Simulation summary

DFT (PBE) predicts that Mn in Im-3m (remark: not the ground state) has a total magnetic moment per atom of 0.91 μB/atom.